Calculations on outward diffusion of Si at the Rh(110) surface (1.6 Si atoms/nm², from its most stable site 2.15 to 4.3 Å deep to that on the surface) with r2SCAN+rVV10 on rescaled rev-vdW-DF2 geometries (remark: not checked against measurements; metastable, as a structure with a displaced host atom lies over 1 eV lower; a whole plane shifted sideways, so it may depend on the slab's size; the saddle leads to a state with a displaced host atom; not the effective barrier, as the route passes a lower minimum that would trap the atom) yield a saddle-point energy relative to the initial site, ZPE not included of 0.28 eV.
Calculations on CH3CH(CH2)CH3 transfer from Al(CH3CH(CH2)CH3)3F* to RuF4* forming Al(CH3CH(CH2)CH3)2F* and Ru(CH3CH(CH2)CH3)F4* on Al/Ru-terminated RuAl(110) with harmonic transition-state theory on RPBE//rev-vdW-DF2 (remark: the barrier may be too low, as DFT didn't follow the whole path) yield a log₁₀(k$_{1}$/s⁻¹), forward step, per site with θ = 1 for each adsorbed reactant, T = 200 °C of 5.0, a log₁₀(k$_{1}$/s⁻¹), forward step, per site with θ = 1 for each adsorbed reactant, T = 300 °C of 6.5, a log₁₀(k$_{1}$/s⁻¹), forward step, per site with θ = 1 for each adsorbed reactant, T = 400 °C of 7.5 and a log10 of the backward rate constant in site⁻¹ s⁻¹ at 300 °C and unit coverages of -2.1.
With PBEsol, we obtain for diffusive transport of chlorine along the Rh(111)/TiN(111) coincidence interface (TiN terminated by Ti) (coincidence-site match of 16:13 surface cells, θ = 13.9°, TiN strain -0.4%, -0.4%) (remark: the same calculation in r2SCAN missed its lab check; an idealized interface) an E(substitutional Cl) − E(most stable Cl state there) of 0.05 eV, an energy of the Cl_Rh–v_Rh pair above the most favourable Cl configuration there of 0.00 eV and an interstitial or interstitialcy Cl defect energy, with the most stable Cl state there as zero of 1.57 eV.
With HISS, we obtain for S$_{Si}$-F$_{i}$ in Si-I (μ$_{tot}$(q = +1) = 0 μB, μ$_{tot}$(q = 0) = 1 μB) (remark: it has rearranged away from the named sites; such values missed their lab check) a Franck–Condon shift d$_{FC}$ in charge state +1, from the geometry of charge state 0 of 0.02 eV, a Huang–Rhys factor on the q = +1 potential energy surface, starting from the q = 0 structure of 0.43, an effective vibrational quantum ħΩ at charge +1 along the generalized coordinate Q between charge states +1 and 0 of 35 meV, a Franck–Condon shift d$_{FC}$ in charge state 0, from the geometry of charge state +1 of 0.01 eV, a Huang–Rhys factor on the q = 0 potential energy surface, starting from the q = +1 structure of 0.40 and an effective vibrational quantum ħΩ at charge 0 along the generalized coordinate Q between charge states +1 and 0 of 33 meV.
Calculations on polar orthorhombic (Pca21) ZrO2 with Sc on 6.25% of the cation sites and H on 3.12% of the anion sites (stress-free, one quasi-random Zr30Sc2O62H2 cell) with r2SCAN+rVV10 yield an effective coordination number of H of 3.0 and an average bond distance of H to its bonded neighbors of 2.194 angstrom.
With rev-vdW-DF2, we obtain for an adsorbate layer of CH$_{3}$O on NiAl(100) with Al termination (surface cell area 1.0 nm²) (remark: not checked against measurements) an average formation energy ΔE$_{form}$ per adsorbed species at 1.0 adsorbates/nm², with gaseous CH$_{4}$, H$_{2}$O and H$_{2}$ as references of -0.83 eV, an average formation energy ΔE$_{form}$ per adsorbed species at 4.0 adsorbates/nm², with gaseous CH$_{4}$, H$_{2}$O and H$_{2}$ as references of -0.77 eV, an average formation energy ΔE$_{form}$ per adsorbed species at 6.0 adsorbates/nm², with gaseous CH$_{4}$, H$_{2}$O and H$_{2}$ as references of -0.72 eV, an average formation energy ΔE$_{form}$ per adsorbed species at 7.0 adsorbates/nm², with gaseous CH$_{4}$, H$_{2}$O and H$_{2}$ as references of -0.67 eV, an average formation energy ΔE$_{form}$ per adsorbed species at 8.0 adsorbates/nm², with gaseous CH$_{4}$, H$_{2}$O and H$_{2}$ as references of -0.60 eV and an average formation energy ΔE$_{form}$ per adsorbed species at 9.0 adsorbates/nm², with gaseous CH$_{4}$, H$_{2}$O and H$_{2}$ as references of -0.52 eV.
With r2SCAN-D4//ωB97X-D3(BJ), we obtain for the post-reaction complex of the gas-phase protolysis Ti(N(CH$_{3}$)$_{2}$)4 + HI → Ti(N(CH$_{3}$)$_{2}$)3I + HN(CH$_{3}$)$_{2}$ (multiplicity: singlet) (remark: not checked against measurements) an enthalpy change from the free reactants at 298 K of -130.9 kJ mol⁻¹.
With DD-PBE0 on r2SCAN geometries, we obtain for Mo interstitial in a-La$_{2}$Si$_{2}$O$_{7}$ (averaged over the lowest-energy site in each cell) (remark: not checked against measurements; a learned potential made the glass) a transition level ε(3+/4+) measured from the VBM of 4.33 eV, a transition level ε(2+/3+) measured from the VBM of 4.75 eV and a transition level ε(0/2+) measured from the VBM of 5.14 eV.
Calculations on the etch step *TiCl + HF(g) → *TiCl-F + H (on 1 O) (HF splitting its H-F bond) on surface-chlorinated rutile-type TiO$_{2}$(110) with Cl areal densities of 2.6 nm⁻² (terminal) and 2.6 nm⁻² (bridging) (1.15 nm² surface cell) with r2SCAN+rVV10 (remark: includes the strain of a crowded layer; sensitive to the slab's thickness) yield a ΔZPE of adsorption before reaction of 0.06 eV.
Calculations on the transition state for diffusion of N into the Ru(10-11) surface (the most weakly bound atom of an adsorbed layer of 4.5 N atoms/nm² (3 per cell), with the others left on the surface, between its most stable site on the surface and that up to 2.15 Å deep) with rev-vdW-DF2 yield a frequency ν of the softer of the two N vibrations perpendicular to the diffusion path, host held fixed of 441 cm^-1 and a higher of the two N vibrational frequencies perpendicular to the path (host atoms fixed) of 766 cm^-1.
Calculations on an O atom (neighbours Zn at 1.93 Å (which has 4 O), Zn at 1.96 Å (5 O), Zn at 1.99 Å (4 O), Zn at 2.06 Å (4 O)) in In-Ga-Zn oxide (amorphous, 2:1:3 metal atomic ratio) (defect-free, melt-quenched sample 5, broadened by 1 eV, energy scale aligned to the experimental peak of ZnO) with r2SCAN with a full core hole (remark: such values missed their lab check; a learned potential made the glass) yield an oxygen K-edge photoabsorption onset (defined by σ reaching 0.25 Mb) of 532.41 eV, an intensity-weighted mean energy of the O K-edge absorption (528–548 eV) of 538.37 eV, a photon energy of the 1st of 3 absorption maxima at the oxygen K edge of 534.8 eV, a hν at the 2nd of 3 O K-edge absorption maxima of 536.7 eV and an E$_{peak}$ (O K-edge absorption, peak 3 of 3) of 543.9 eV.
Calculations on the aqueous cleavage of the Si-Si bond of Si(SiH3)(OH)2-SiH3 (a cluster model of silicon) by water (1 further explicit water, in pure water, an alternative to the lowest path found, direct path with no adduct) with DLPNO-CCSD(T)/CBS//B3LYP-D4 plus ωB97M-V/SMD solvation (remark: this method missed its lab check) yield an activation free energy at 25 °C (largest rise from the reactants or any earlier minimum) of 131.0 kJ mol⁻¹.
With PBE0-D3(BJ)/SMD//B3LYP-D4 with 12 explicit outer waters, we obtain for the aqueous half-reaction [Ce(C2H6O7P2)(H2O)7]²⁺ + e⁻ ⇌ [Ce(C2H6O7P2)(H2O)6]⁺ + H2O (ligand, in any protonation state: 1-hydroxyethane-1,1-diphosphonate) (remark: the method's mean absolute error on like measurements is 0.19 V) a standard reduction potential E° versus the standard hydrogen electrode of 2.05 V.
Calculations on Mg$_{Ge}$ in diamond-cubic Ge in Fd$\bar{3}$m, no. 227 (at the measured lattice, charge -1, spin 1/2, about Cs symmetry, nucleus: Ge with 3 Ge at 2.42 Å and 1 Mg at 2.57 Å, with the most spin) with r2SCAN on HSE06 geometries (remark: not fully relaxed; probably depends on the cell's size; sensitive to the k-mesh; the isotropic part lacks core polarization) yield an isotropic ⁷³Ge hyperfine constant of -17.8 MHz and a uniaxial part (A∥ − A$_{iso}$)/2 of the Ge-73 hyperfine tensor of -10.1 MHz.
Calculations on interstitial O in amorphous In-Ga-O with an In/Ga atomic ratio of 1/2 (averaged over sites) with r2SCAN + transition-state theory (remark: a learned potential made the glass; not checked against measurements; it may sooner change its charge at some sites; a lower hop is often missed) yield a lg of the lowest-barrier migration-hop rate of the surplus oxide ion in s⁻¹, charge -2, at 100 °C of -0.5, a lg of the lowest-barrier migration-hop rate of the surplus oxide ion in s⁻¹, charge -2, at 250 °C of 3.4 and a lg of the lowest-barrier migration-hop rate of the surplus oxide ion in s⁻¹, charge -2, at 400 °C of 5.6.
Calculations on a shorted metal-ferroelectric-metal structure of Pca2_1 HfO$_{2}$(001) with Mo(110) as top and bottom electrodes (8 cation planes thick, bcc Mo strained to fit the film, abrupt single-domain model, polarization counted from cubic fluorite, with 1/2 O added and 1/2 H added for each outermost cation at its top interface, at the top electrode) with PBEsol with a finer k-mesh on r2SCAN+rVV10 geometries (remark: the same calculation in r2SCAN+rVV10 missed its lab check; includes any change in the interface's bonding) yield a ΔΦ$_{B}$ for electrons (P away from electrode − P toward electrode) of 0.16 eV.